transition state for diffusion of B into the Mo/Si-terminated tetragonal MoSi2(110) surface, boron coverage 1.9 nm⁻², connecting the most favorable sites on the surface and at most 2.15 Å beneath it; rev-vdW-DF2 (remark: the highest saddle may be that of a move along the surface; the saddle leads to a state with a displaced host atom); height of B above the clean surface's top atoms: 1.00 Å; distance from B to the nearest Si: 1.84 Å; distance from B to the nearest Mo: 2.37 Å; Bader charge of B: -1.60 e